First-principles data

Calculations on BaTeI (space group Immm) with r2SCAN+D4+SOC yield a calculated VBM–CBM gap of 1.14 eV.

With HSE06, we obtain for a (110) film of Sc2Au3Ag (about 12 Å thick, with Li for the outermost Ag) a calculated VBM–CBM gap of 0.00 eV.

Calculations on the (010) surface of Mg2Cd3Se2Te3 (space group Imm2) (6.7 Å film) with HSE06 yield a calculated VBM–CBM gap of 2.30 eV.

With HSE12s, we obtain for the (11-20) face of BeNaP (space group P-6m2) (14.6 Å film) a calculated VBM–CBM gap of 1.07 eV.

Calculations on the (010) surface of Ta3TiC3Si (space group Cm) (7.6 Å film) with HSE06 yield a calculated VBM–CBM gap of 0.00 eV.

With M06-SX, we obtain for CdHgO2 (space group C2/m) a calculated VBM–CBM gap of 2.20 eV.

Calculations on a (100) surface slab of Sn2InNi2 (about 9 Å thick ({100} on the underlying tetragonal axes), with Bi for the outermost Sn) with HSE06 yield a calculated VBM–CBM gap of 0.00 eV.

With PBEsol, we obtain for the (100) surface of Ir4Ni (space group I4/m) (14.9 Å film) a calculated VBM–CBM gap of 0.00 eV.

With HSEsol, we obtain for the (100) surface of RbSrSb (space group P4/nmm) (11.2 Å film) a calculated VBM–CBM gap of 1.32 eV.

Calculations on NbSi (space group P213) with TM yield a calculated VBM–CBM gap of 0.00 eV.

With r²SCAN, we obtain for the (001) face of SnNb (space group Cmcm) (17.7 Å film) a calculated VBM–CBM gap of 0.00 eV.

With HSEsol, we obtain for the (100) face of TiHf5N5 (space group C2/m) (14.1 Å film) a calculated VBM–CBM gap of 0.00 eV.

Calculations on MoLuO4Cl (space group P-1) with PBEsol yield a calculated VBM–CBM gap of 2.84 eV.

With HSE06, we obtain for the (100) face of GaRh2CaGe (space group P4/nmm) (8.3 Å film) a calculated VBM–CBM gap of 0.00 eV.

With HSE06, we obtain for Sc2C3N6 (space group C2/m) a calculated VBM–CBM gap of 2.85 eV.

Calculations on Pt2FeNi2Si2 (space group C2/m) with LDA+SOC yield a calculated VBM–CBM gap of 0.00 eV.

With GW (G₀W₀@PBE), we obtain for KRb5Br6 (space group Cm) a calculated VBM–CBM gap of 6.51 eV.

With r²SCAN, we obtain for BiLaO3 (space group P21/c) a calculated VBM–CBM gap of 2.35 eV.

Calculations on the (010) face of PdCa3 (space group Pnma) (9.6 Å film) with PBEsol yield a calculated VBM–CBM gap of 0.00 eV.

Calculations on the (10-10) face of AlZn2AgSc4 (space group R-3m) (4.1 Å film) with HSE06 yield a calculated VBM–CBM gap of 0.00 eV.

Calculations on Cd2SnPbAs2Sb2 (space group C2) with r²SCAN yield a calculated VBM–CBM gap of 0.00 eV.

Calculations on AlPd2Sr (space group Pmmn) with vdW-DF yield a calculated VBM–CBM gap of 0.00 eV.

With HSE06, we obtain for the (110) face of VRb2F2Cl4 (space group C2/m) (5.6 Å film) a calculated VBM–CBM gap of 3.11 eV.

With PBEsol, we obtain for PdIr (space group Fddd) a calculated VBM–CBM gap of 0.00 eV.